DFT results

tetragonal FeRu (space group P4/mmm), (110) surface plane, film 7.3 angstroms in thickness / DFT (PBEsol) (remark: doubtful) / surface energy 3.34 J/m²
Mo2SeS3, sheet / HSE06 hybrid DFT (remark: doubtful) / ionization potential 5.94 eV
tetragonal silicon(IV) sulfide (space group I-42d) / r2SCAN meta-GGA (remark: doubtful: it includes the strain energy of another functional's geometry) / formation energy -0.75 eV per atom [measured: SiS2 (Ibam): formation enthalpy = -250.6 kJ/mol (298 K)]
monoclinic zirconium titanate (space group P2_1), (001) surface plane, film 10.3 angstroms in thickness / revTPSS / ionization potential 4.22 eV
rhombohedral ScAl2InO6 (space group R3) / DFT (PBEsol) / elastic constant C44 97.05 GPa / highest zone-centre vibration of the computed cell 684.2 cm⁻¹ / energy of mixing from ScIn3O6 and ScAl3O6 in the R3 structure 8.852 meV/atom / Poisson's ratio (Hill average) 0.269 / longitudinal speed of sound in a polycrystal 7.887 km/s / transverse speed of sound in a polycrystal 4.432 km/s
t-hafnium dioxide, (100) surface plane, film 7.2 angstroms in thickness / HSE06@PBE / electron affinity 1.54 eV [measured: HfO2 (phase not stated): electron affinity = 2.7 eV]
cubic KPb2 (space group Fd-3m) / DFT (PBE) / density of states within about 0.4 eV of the Fermi level 0.422 states/eV per atom
MoPt2-type VNi2 / optB86b-vdW / density of states within about 0.2 eV of the Fermi level 0.851 states/eV per atom / mean Fermi velocity 3.537 10⁵ m/s
ilmenite-type MgSnO3 (space group R-3), (11-20) surface, 10.5 Å film / PBE+D3 / ionization potential 6.78 eV
monoclinic Mg7CdS4Te2Se2 (space group Pm) / PET-MAD-S 1.6+D3(BJ) (machine-learned potential) / formation energy -1.36 eV per atom
Ga5As2Sb3 (space group R3m), Ge substituting for Ga (site 4 of 5), 6.67% Ge / r2SCAN meta-GGA / density of states within about 0.4 eV of the Fermi level 0.164 states/eV per atom
monoclinic Hf2SnS3Se3 (space group Cm), two-dimensional crystal, 1-layer / PET-OMat-S+D3(BJ) (machine-learned potential) / cleavage energy 0.37 J/m²
monoclinic Cd2ZnCuGe2O8 (space group Pm) / MACE-MPA-0 (machine-learned potential) / elastic Debye temperature 350.8 K
ZrTiTeSe3, two-dimensional crystal / SevenNet-0 (machine-learned potential) / formation energy -1.15 eV per atom
rhombohedral PdCrO2 (space group R-3m), V_Pd^0, periodic cell with 28 atoms / DFT (PBE) (remark: not the ground state) / mean outward shift of the defect site's first shell of neighbours 0.088 Å / largest shift of a host atom 0.088 Å
trigonal MgCdZn2S4 (space group P3m1), (11-20) surface plane, film 5.9 angstroms in thickness / r2SCAN meta-GGA / electron affinity 3.29 eV
monoclinic lanthanum lutetium oxide (space group P2_1/m), (010) surface plane, film 5.6 angstroms in thickness / DFT (PBE) / mean distance to the nearest neighbour 2.178 Å / distance between the film's outermost nuclei 4.208 Å / shortest distance between two atoms 2.098 Å
MoO3, Ta substituting for Mo in a sheet, 25% Ta / HSE06@PBE (remark: doubtful) / electron affinity 7.61 eV
monoclinic bismuth(III) bromide (space group C2/m), two-dimensional crystal, 2-layer / HSE06@PBE / electron affinity 4.01 eV
CaSbAsO6 (space group P312), neutral Ca interstitial, 27-atom cell, from the pure elements / DFT (PBEsol) / formation energy -0.70 eV
BAl2P2As (space group Imm2), (100) surface, 7.3 Å film / PBE0@PBE / calculated smallest direct gap 2.423 eV
hexagonal W3MoN4 (space group P-6m2) / r2SCAN meta-GGA / density of states within about 0.4 eV of the Fermi level 0.502 states/eV per atom
orthorhombic InGaAlSb3 (space group Imm2), (100) surface plane, film 4.4 angstroms in thickness / PBEsol+D3 / electron affinity 3.75 eV
orthorhombic TiW2NbSi4 (space group Pmm2), Ti_W^0 (next to 4 Nb, 6 Si and 2 W), 32-atom cell, μi = μi(pure element) / optB88-vdW (remark: doubtful: it includes the strain energy of another functional's geometry) / formation energy -1.34 eV
Ga8TeSe3S4, two-dimensional crystal / HSE06 hybrid DFT (remark: doubtful: it includes the strain energy of another functional's geometry) / energy of mixing from Ga2SeS and Ga2TeS as such sheets -0.636 meV/atom
orthorhombic Sc3InN4 (space group Pmmm) / B3LYP / calculated band gap 2.13 eV
rhombohedral MgZnO2 (space group R3m), (11-20) surface plane, film 8.2 angstroms in thickness / DFT (PBE) / ionization potential 5.53 eV
trigonal GaAl2As3 (space group P3m1), (11-20) surface plane, film 6.0 angstroms in thickness / r2SCAN meta-GGA / electron affinity 4.91 eV
MnS (space group R-3m) / DFT (PBE) / calculated widest gap near the Fermi level 0.495 eV / calculated gap between filled and empty levels 0.495 eV
ZrNbC2 (space group P4/mmm), Hf substituting for Zr, 1 in 8 / DFT (PBE) / density of states within about 0.4 eV of the Fermi level 0.301 states/eV per atom
orthorhombic Ba2SrZr2SnO9 (space group Cmmm) / MACE-MPA-0 (machine-learned potential) (remark: doubtful: the cell and its end members may not have kept one structure) / energy of mixing from Ba3Zr2SnO9 and Sr3Zr2SnO9 in the Cmmm structure 0.744 meV/atom
trigonal WMoSSe3 (space group P3m1), I_Se (site 2 of 3), substitution level 1/12 / PET-OMat-S+D3(BJ) (machine-learned potential) / substitution energy 1.33 eV